monoclinic Zr4Fe2Ni2Bi3Sb (space group C2, #5) was studied in PET-OMat-S (machine-learned potential), where its volume per atom equals 20 Å3/atom.
MoAs (space group P-6m2) was studied in PET-OMAD-S (machine-learned potential), where its volume per atom equals 16 Å3/atom.
Within r2SCAN+SOC, monoclinic CaY3Pt4Cd2 (space group C2, #5) is found to have a D(E) averaged from about 0.2 eV below to about 0.2 eV above EF of 0.522 states/eV per atom.
Within LDA, rhombohedral NiRhAl2 (space group R3m, #160) is found to have a calculated bandgap of 0.0 eV.